According to DFT-PBEsol, trigonal Al2LuSi2 (space group P-3m1) (+1.6% biaxial strain in the (0001) plane, other dimensions held) has a near-Fermi-level density of states (DOS, window half-width ≈ 0.2 eV) of 0.284 states/eV per atom, an E_strain of 5.847 meV/atom and a ⟨σ_∥⟩ (tension positive) of 2.979 GPa.
According to DFT (r2SCAN), tetragonal Ag4Pd2Ca (space group I4/mmm) has a near-Fermi-level density of states (DOS, window half-width ≈ 0.2 eV) of 0.296 states/eV per atom.
According to DFT (r2SCAN), cubic HgNi7 (space group Fm-3m) has a near-Fermi-level density of states (DOS, window half-width ≈ 0.2 eV) of 1.103 states/eV per atom, a spin polarisation of the electronic states near the Fermi level of -72.45 % and a largest local magnetic moment (spin contribution) of 0.830 μ_B.
At the DFT-PBEsol level, PdPt3S4 (space group C2/m) shows a near-Fermi-level density of states (DOS, window half-width ≈ 0.2 eV) of 0.473 states/eV per atom.
According to DFT-PBEsol, beta-Nb2N has a near-Fermi-level density of states (DOS, window half-width ≈ 0.2 eV) of 0.390 states/eV per atom.
At the AM05 level, tetragonal Zn2Au2LaB (space group P4/mmm) (on the lattice of LaRh2Zn2B) shows a near-Fermi-level density of states (DOS, window half-width ≈ 0.2 eV) of 0.530 states/eV per atom.
At the optB86b-vdW level, hexagonal PdPtLa2P2 (space group P-6m2) shows a near-Fermi-level density of states (DOS, window half-width ≈ 0.2 eV) of 0.318 states/eV per atom.
At the HSE12s level, rhombohedral InCaSeS (space group R3m) (on the lattice of CaYSeS) shows a near-Fermi-level density of states (DOS, window half-width ≈ 0.2 eV) of 0.612 states/eV per atom and a Fermi velocity averaged over the Fermi surface of 2.613 10⁵ m/s.
According to DFT (LDA), monoclinic CdTa2Cl6 (space group C2/m) (remark: doubtful) has a near-Fermi-level density of states (DOS, window half-width ≈ 0.2 eV) of 0.345 states/eV per atom.
At the DFT-PBEsol level, trigonal InAg2PdCo (space group P3m1) (+2.4% biaxial strain in the (0001) plane) shows a near-Fermi-level density of states (DOS, window half-width ≈ 0.2 eV) of 1.082 states/eV per atom, a spin polarisation of the electronic states near the Fermi level of -65.97 %, a largest local magnetic moment (spin contribution) of 1.880 μ_B, an E_strain of 11.63 meV/atom and a ⟨σ_∥⟩ (tension positive) of 4.402 GPa.
At the HISS level, tetragonal Cu3AsTe4 (space group I-42m) (-2% uniaxial strain along [100]) shows a near-Fermi-level density of states (DOS, window half-width ≈ 0.2 eV) of 0.090 states/eV per atom.
At the DFT-PBEsol level, rhombohedral AuSbSe2 (space group R-3m) shows a near-Fermi-level density of states (DOS, window half-width ≈ 0.2 eV) of 0.320 states/eV per atom, a Fermi velocity averaged over the Fermi surface of 8.692 10⁵ m/s, an arithmetic mean of the Voigt and Reuss shear moduli of 20.25 GPa, an aggregate Young's modulus Y (VRH) of 56.25 GPa, a stiffness matrix element C11 of 115.4 GPa and a stiffness matrix element C12 of 71.74 GPa.